Calculated properties

According to DFT-r2SCAN, MnFeRuGe (F-43m) has a dip position in the reflection spectrum of 550 nm and a reflectance at the dip of 49 %.

At the r2SCAN+U level, ThPu2O6 (No. 164) shows a volume of 14 Å³ per atom.

According to DFT-r2SCAN, Sr2NiAu (No. 38) has a volume of 28 Å³ per atom.

According to r2SCAN+rVV10, Cs4Ce3NdS8 (R-3m) has a NN Nd–S separation of 2.87 angstrom, a NN Ce–S separation of 2.88 angstrom and a NN Cs–S separation of 3.50 angstrom.

According to DFT-r2SCAN, Sr4PtAu (No. 123) has an interband contribution to ε2 at 0.5 eV of 16, an interband contribution to ε2 at 0.75 eV of 22, an interband contribution to ε2 at 1 eV of 23, an interband contribution to ε2 at 1.25 eV of 23, an interband contribution to ε2 at 1.5 eV of 25 and an interband contribution to ε2 at 2 eV of 12.

According to DFT-HSE06, Na2BaAs4 (No. 15) has a computed direct gap Eg^dir of 1.23 eV and a computed Eg (with SOC) of 0.58 eV.

According to DFT-r2SCAN, Eu2(HPO3)3 (No. 2) has a Eu 5d orbital occupancy per atom of 1.1, an occupied Eu 5d band centre relative to the VBM of -3.32 eV, a Eu 4f orbital occupancy per atom of 6.2, an occupied Eu 4f band centre relative to the VBM of -0.99 eV, a H 1s orbital occupancy per atom of 1.1 and an occupied H 1s band centre relative to the VBM of -3.96 eV.

According to DFT-r2SCAN, MoNi2Rh (No. 62) has a ΔEf of -0.1 eV atom⁻¹.

According to DFT-r2SCAN, Mn3Rh4Sn (I4/mmm) has a real part of the dielectric function at 633 nm of 0.57 and an imaginary part of the relative permittivity at 633 nm of 20.

At the DFT-r2SCAN level, Ca3Cd(CO3)4 (No. 155) shows a NN C–O separation of 1.27 angstrom, a NN Ca–O separation of 2.32 angstrom and a NN Cd–O separation of 2.42 angstrom.

At the DFT-r2SCAN level, CaPb3Cl4F4 (P4mm) shows a F 2p orbital occupancy per atom of 5.7 and an occupied F 2p band centre relative to the VBM of -3.25 eV.

At the DFT-r2SCAN level, CsRb2CdF5 (No. 71) shows a splitting of the top two valence bands of 0.07 eV.

According to DFT-r2SCAN, Y2Ni6B (No. 225) has a zz component of the Y electric-field-gradient tensor in its principal axis system of 0.00 ×10²¹ V/m², a zz component of the Ni electric-field-gradient tensor in its principal axis system of -1.92 ×10²¹ V/m², a ηQ(Ni) of 0.00, an abs(CQ) for Ni of 7.54 MHz, a maximum nickel nuclear quadrupole resonance (NQR) frequency of 3.77 MHz and a zz component of the B electric-field-gradient tensor in its principal axis system of 0.00 ×10²¹ V/m².

According to r2SCAN+U, CsK2Cu2F7 (I4/mmm) has a magnetic moment of 0.0 Bohr magnetons per atom.

At the DFT-r2SCAN level, Pd3Ge (No. 221) shows an elastic constant C11 of 227 GPa, an elastic constant C12 of 153 GPa and an elastic constant C44 of 72.5 GPa.

At the DFT-r2SCAN level, BaMg5Zn2 (No. 71) shows a reflectance at 450 nm of 67 %, a reflectance at 550 nm of 70 %, a reflectance at 633 nm of 72 % and a reflectance at 650 nm of 71 %.

According to DFT-r2SCAN, La4ZrN5 (No. 79) has an average Bader charge of La of 1.73 e, an average Bader charge of Zr of 2.18 e and an average Bader charge of N of -1.82 e.

At the r2SCAN+rVV10 level, Ni(O2)2(SO4)2 (No. 2) shows an abs(CQ) for S of 7.89 MHz and a maximum sulfur nuclear quadrupole resonance (NQR) frequency of 3.96 MHz.

According to DFT-r2SCAN, TiRh4Pt4 (No. 8) has a real part of the dielectric function at 633 nm of -17 and an imaginary part of the relative permittivity at 633 nm of 36.

According to DFT-r2SCAN, MnFe6Co5 (No. 65) (remark: metallic, and in good metals electrons carry most of the heat) has a bulk/shear modulus ratio of 1.79, a longitudinal wave velocity of 6.19 km s⁻¹, a shear wave velocity of 3.50 km s⁻¹, an average elastic wave velocity vm of 3.89 km s⁻¹, a TD of 512 K and a minimum lattice thermal conductivity κ_min of 1.4 W/m-K.

At the r2SCAN+rVV10 level, NaCa2PuTe4 (No. 10) shows a largest sphere-integrated spin magnetic moment of 4.97 μB.

At the r2SCAN+rVV10 level, C12H18N4O (No. 2) shows an average Bader charge of C of 0.25 e, an average Bader charge of H of 0.08 e, an average Bader charge of O of -1.20 e and an average Bader charge of N of -0.82 e.

At the DFT-r2SCAN level, MgAu11 (No. 65) shows a density of states at the Fermi level with spin-orbit coupling of 0.29 per eV per atom.

At the DFT-r2SCAN level, ScMnCoB2 (No. 119) shows a color coordinate L* of 79, an a* coordinate in CIELAB color space of -2, a CIELAB b* of 2 and a C* of 3.

According to r2SCAN+U, Li2VF4 (No. 74) has a ΔEf of -3.1 eV atom⁻¹.

At the DFT-r2SCAN level, Ni3GeP (Cm) shows an interband contribution to ε2 at 3 eV of 12 and an interband contribution to ε2 at 5 eV of 11.

According to r2SCAN+U, Li2VSiO5 (P4/nmm) has an average Bader volume per Li atom of 3.1 Å³, an average Bader volume per V atom of 7.5 Å³, an average Bader volume per Si atom of 2.8 Å³ and an average Bader volume per O atom of 14.6 Å³.

According to DFT-r2SCAN, Au8In2Al (Immm) has an Au 5d orbital occupancy per atom of 9.7, a band center ε_5d − EF of occupied Au states of -4.81 eV, an In 5s orbital occupancy per atom of 1.3, a band center ε_5s − EF of occupied In states of -6.28 eV, an In 5p orbital occupancy per atom of 2.4 and a band center ε_5p − EF of occupied In states of -3.96 eV.

At the DFT-r2SCAN level, the 119Sn Mössbauer parameters of BaPtInSn2 (No. 44) shows a mean IS (vs. CaSnO3 or SnO2) of 2.13 mm/s.

According to r2SCAN+rVV10, Cd2At3Br (No. 25) has a mh* (DOS) of 2.6 m_e, a Nv at 300 K of 1.1e+20 cm^-3 and a splitting of the top two valence bands of 0.07 eV.

At the DFT-r2SCAN level, Ti2GeO6 (No. 136) shows a zz component of the Ti electric-field-gradient tensor in its principal axis system of -2.16 ×10²¹ V/m², a ηQ(Ti) of 0.75, an abs(CQ) for Ti of 12.9 MHz, a maximum titanium nuclear quadrupole resonance (NQR) frequency of 2.60 MHz, a zz component of the Ge electric-field-gradient tensor in its principal axis system of 4.08 ×10²¹ V/m² and a ηQ(Ge) of 0.36.

According to DFT-r2SCAN, MgAg7Zn4 (No. 2) has a ΔEf of -0.1 eV atom⁻¹.